Calculated properties

According to r2SCAN+U+rVV10, Cu2CoI4 in I-42m has an E_form of -0.22 eV/atom. At the HSE06 hybrid DFT level, SrMgBiF in P4/nmm, No. 129 shows an E_form of -1.96 eV/atom. At the r2SCAN meta-GGA level, LiCuO2 in P3m1, No. 156 shows an E_form of -1.25 eV/atom. At the r2SCAN meta-GGA level, LuIn3 in Pm-3m, No. 221 shows an E_form of -0.42 eV/atom. At the r2SCAN meta-GGA level, ThMn2CuGe in I4mm, No. 107 shows an E_form of -0.38 eV/atom. At the r2SCAN meta-GGA level, Ba2HfO4 in I4/mmm, No. 139 shows an E_form of -3.42 eV/atom. According to DFT (PBE), Ni6P in Cmcm, No. 63 has an E_form of -0.22 eV/atom. At the r2SCAN+U level, Cs2GeO3 in Cmcm shows an E_form of -1.93 eV/atom. At the r2SCAN meta-GGA level, MgSbO3(OH) in Pm, No. 6 shows an E_form of -1.89 eV/atom. At the r2SCAN meta-GGA level, Ti2WRu4Si in P4/mmm, No. 123 shows an E_form of -0.58 eV/atom. According to r2SCAN meta-GGA, CoBe5 in F-43m, No. 216 has an E_form of -0.14 eV/atom. At the r2SCAN+U level, NiThO3 in Pm-3m, No. 221 shows an E_form of -2.63 eV/atom. At the r2SCANh level, MgS in Pm-3n, No. 223 shows an E_form of -1.58 eV/atom. When MgS (niningerite, Fm-3m) is measured, the formation enthalpy is -348 kJ/mol (298.15 K). According to r2SCAN meta-GGA, CaUF5 in P212121, No. 19 has an E_form of -4.02 eV/atom. According to r2SCAN meta-GGA, Co5InGa4 in R-3m, No. 166 has an E_form of -0.07 eV/atom. At the r2SCAN meta-GGA level, MoB2 in P63/mmc, No. 194 shows an E_form of -0.34 eV/atom. In the lab, MoB2 (hexagonal, P6/mmm) shows a formation enthalpy of -96.2 kJ/mol (298 K). According to r2SCAN meta-GGA, RbMnFeS3 in C2/m, No. 12 has an E_form of -1.04 eV/atom. At the r2SCAN meta-GGA level, ZrIr4Be in P4/mmm, No. 123 shows an E_form of -0.71 eV/atom. According to rev-vdW-DF2, PtS-type PtO has an E_form of -0.34 eV/atom. In the lab, PtO (P42/mmc) shows a formation enthalpy of -71.2 kJ/mol (298 K). According to r2SCAN+U, dwornikite (NiSO4·H2O) has an E_form of -1.42 eV/atom. According to r2SCAN meta-GGA, Bi3O3(OH)F2 in P1, No. 1 (NSP calculation) has an E_form of -1.59 eV/atom. At the r2SCAN meta-GGA level, Mn2RuGe in P4/mmm, No. 123 shows an E_form of -0.22 eV/atom. At the r2SCAN meta-GGA level, ScPd6Al in Fm-3m, No. 225 shows an E_form of -0.73 eV/atom. At the r2SCAN+U level, Li2CoMnO4 in Imma, No. 74 shows an E_form of -1.89 eV/atom.